- diamond (C), v_C–Si_C pair, spin magnetic moments of 1 and 2 μB in charge states +1 and 0, respectively: DFT (r2SCAN) (remark: one charge would lose its carrier to a band; from an extrapolated curve; such barriers missed their lab check, and real ones can be far lower) ΔE_b for h⁺ capture (Marcus), initial charge state 0 0.03 eV
- amorphous oxide with a metal composition of In:Ga:Zn = 2:3:1, O atom (bonded to 1 In, 2 Ga and 1 Zn at 1.90 to 2.47 Å), quenched structure 8, no defects: HSE06 on r2SCAN geometries (remark: such values missed their lab check; a learned potential made the glass) ¹⁷O quadrupolar coupling constant C_Q 6.28 MHz
- amorphous oxide with a metal composition of In:Ga:Zn = 2:1:2, O atom (bonded to 2 In and 2 Zn; 2.83 Å from the defect) at an O vacancy holding one H (charge +1; as H on metal; the missing O was bonded to 2 Ga and 1 Zn; nearest metals Ga at 1.7 Å, Zn at 2.1 Å, Ga at 2.8 Å, Zn at 2.9 Å and In at 3.4 Å): HSE06 on r2SCAN geometries (remark: such values missed their lab check; a learned potential made the glass; includes a lasting rearrangement of the glass) ¹⁷O quadrupolar coupling constant C_Q -2.14 MHz
- alpha-quartz SiO2 [P3221], Zr on Si's site next to Zr on Si's site, charge -1, spin 1/2, about C1 symmetry, nucleus: Si with 4 O at 1.58 to 1.63 Å, 5.15 Å from the atom with the most spin: PBEsol on HSE06 geometries (remark: a lower, rearranged state exists; the isotropic part lacks core polarization) ²⁹Si Fermi contact term -13.0 MHz, axial spin-dipolar term b of the ²⁹Si A-tensor (A∥ = a_iso + 2b) -0.81 MHz
- Co atom dissolved interstitially in amorphous ZrO2, charge: +2, configurational average over supercells: PBEsol on r2SCAN geometries (remark: not checked against measurements; a learned potential made the glass; an electronic state is unsure; a lower path may be missing) E_m (10 Å, from lowest-energy site) 2.39 eV
- a-Ga-Zn-O (cation ratio Ga:Zn = 1:1), Zn atom (with a share of the trapped electrons; neighbours O at 1.92, 1.99 and 2.00 Å; nearest metal Zn at 2.55 Å; 1.64 Å from the defect) at an O vacancy (charge 0; the missing O was bonded to 1 Ga and 3 Zn; nearest metals Zn at 1.6 Å, Zn at 1.6 Å, Zn at 1.9 Å, Ga at 2.2 Å and Ga at 3.2 Å): DFT (r2SCAN) (remark: not checked against measurements; a learned potential made the glass; with the core hole its sign may differ) initial-state contribution to the Zn 1s binding energy shift from the average over Zn atoms in the defect-free film 0.78 eV, initial-state Zn 1s core-level binding energy shift relative to the same atom in the defect-free structure 0.74 eV
- silicon (001) (clean, 2x1 reconstruction), band of the Si-Ge stretch of GeH2 bonded to C and Si (mixed with the motion of the slab's own bonds; rock of GeH2 bonded to C and Si; one mode per cell) at the reacting site after the step GeH3CH3(g) → GeH2CH3* + H* (at the two atoms of one dimer (bare Si and bare Si)), simulation cell of 2.4 nm²: r2SCAN+rVV10 (remark: the product may have lower forms; less sure, as it couples to atoms that were held) harmonic wavenumber 403 1/cm
- bixbyite In2O3 [Ia-3], Zr on In's site next to a vacancy of In, charge -1, spin 1/2, on the In site with 6 O at a mean 2.18 Å and the In site with 6 O at a mean 2.19 Å, about C1 symmetry, nucleus: In with 6 O at 2.06 to 2.30 Å, 2.3 Å from the atom with the most spin: PBEsol on HSE06 geometries (remark: this charge is never the stable one; the isotropic part lacks core polarization) ¹¹⁵In isotropic hyperfine constant -131 MHz, axial hyperfine parameter b for indium-115 (with A∥ = a + 2b) -2.15 MHz